Simulation summary

Compound; Case; Theory; Remark; Result
NbI₅* dissociation to NbI₄* + I* on the (101̄2) face of Si-terminated NbSi₂ carrying 3.3 N(CH₃)₂ per nm²; lateral cell area: 1.53 nm²; harmonic transition-state theory on optB88-vdW//rev-vdW-DF2; "the same calculation in rev-vdW-DF2 missed its lab check on clean surfaces' barriers; the barrier may be too high, as the path starts above the reactants' lowest state; the saddle has no imaginary mode on a rigid slab; the surface itself rearranges; the layer rearranges into a higher form than its reference, and a lower one may exist; the search may have missed a lower arrangement of the layer; may be too fast, as any rise to the separated fragments isn't counted"; "log₁₀ of the forward rate constant kf (s⁻¹) at 200 °C 2.5; log₁₀ of the forward rate constant kf (s⁻¹) at 300 °C 4.2; log₁₀ of the forward rate constant kf (s⁻¹) at 400 °C 5.4; common logarithm of the reaction probability per surface collision from the gas phase at 300 °C, layer blocking not included 0.0"
CH₃CH₂CH₂* dissociating to CH₃CHCH₂* + H* on Al/Cu-terminated η2-CuAl(001) (b < c < a); -; harmonic transition-state theory on rev-vdW-DF2; this method missed its lab check on barriers; "log₁₀ of the forward rate constant kf (s⁻¹) at 200 °C 2.1; log₁₀ of the forward rate constant kf (s⁻¹) at 300 °C 4.0; log₁₀ of the forward rate constant kf (s⁻¹) at 400 °C 5.4; log10 of the site-normalized backward rate constant in s⁻¹ at unit coverages, 300 °C 5.1"
*HCOOH → *COOH + *H on CH₂CHCHCH₂*-precovered Mo(110), 1.8 CH₂CHCHCH₂* nm⁻²; lateral cell area: 1.12 nm²; harmonic transition-state theory on RPBE//rev-vdW-DF2; "the layer has a lower arrangement that the search missed; the barrier may be too high, as the path starts above the reactants' lowest state"; "log₁₀ of the forward rate constant kf (s⁻¹) at 200 °C 12.7; log₁₀ of the forward rate constant kf (s⁻¹) at 300 °C 12.9; log₁₀ of the forward rate constant kf (s⁻¹) at 400 °C 13.0; log10 of the site-normalized backward rate constant in s⁻¹ at unit coverages, 300 °C 5.6"
the reaction Si2Cl6* → 2 SiCl3* on Si-terminated CoSi2(111) precovered with 16.1 Si per nm²; 1.12 nm² cell; harmonic transition-state theory on RPBE//rev-vdW-DF2; "a lower path, on which other bonds change too, may exist; only an estimate, as no saddle converged; may be too fast, as any rise to the separated fragments isn't counted; the reactant is unbound in this method, so this means little"; "log₁₀ of the forward rate constant kf (s⁻¹) at 200 °C -6.3; log₁₀ of the forward rate constant kf (s⁻¹) at 300 °C -2.9; log₁₀ of the forward rate constant kf (s⁻¹) at 400 °C -0.5"
the reaction CH2CH* → C2H2* + H* on Rh(100); -; harmonic transition-state theory on RPBE//rev-vdW-DF2; -; "log₁₀ of the forward rate constant kf (s⁻¹) at 200 °C 12.5; log₁₀ of the forward rate constant kf (s⁻¹) at 300 °C 12.6; log₁₀ of the forward rate constant kf (s⁻¹) at 400 °C 12.7; log10 of the site-normalized backward rate constant in s⁻¹ at unit coverages, 300 °C 6.8"
SiI₂OCH(CH₃)₂* → SiIOCH(CH₃)₂* + I* on the Si/Ti-terminated C54-TiSi₂(131) surface (lattice parameters a < b < c); -; harmonic transition-state theory on optB88-vdW//rev-vdW-DF2; the same calculation in rev-vdW-DF2 missed its lab check on barriers; "log₁₀ of the forward rate constant kf (s⁻¹) at 200 °C 12.4; log₁₀ of the forward rate constant kf (s⁻¹) at 300 °C 12.4; log₁₀ of the forward rate constant kf (s⁻¹) at 400 °C 12.4; log10 of the site-normalized backward rate constant in s⁻¹ at unit coverages, 300 °C 2.8"
Al(Me-amd)Cl₂(ads) → AlCl₂(ads) + Me-amd(ads) on RuAl(110) (Al/Ru-terminated); Me-amd: N,N'-dimethylacetamidinate; harmonic transition-state theory on rev-vdW-DF2; this method missed its lab check on barriers; "log₁₀ of the forward rate constant kf (s⁻¹) at 200 °C 11.2; log₁₀ of the forward rate constant kf (s⁻¹) at 300 °C 11.3; log₁₀ of the forward rate constant kf (s⁻¹) at 400 °C 11.3; log10 of the site-normalized backward rate constant in s⁻¹ at unit coverages, 300 °C 11.9; log10 of the probability of reaction per surface impingement from the gas at 300 °C 0.0"
iodine transfer from cyclo[C(CH₂CH₃)(SiI₃)CHCHCHCH]* to the Ni/Si-terminated NiSi(010) surface (axes b < a < c), giving cyclo[C(CH₂CH₃)(SiI₂)CHCHCHCH]* + I*; -; harmonic transition-state theory on r2SCAN+rVV10//rev-vdW-DF2; "the same calculation in rev-vdW-DF2 missed its lab check on barriers; the surface itself rearranges; further bonds break past the saddle"; "log₁₀ of the forward rate constant kf (s⁻¹) at 200 °C 5.9; log₁₀ of the forward rate constant kf (s⁻¹) at 300 °C 7.3; log₁₀ of the forward rate constant kf (s⁻¹) at 400 °C 8.3; log10 of the site-normalized backward rate constant in s⁻¹ at unit coverages, 300 °C -12.2; log10 of the probability of reaction per surface impingement from the gas at 300 °C 0.0"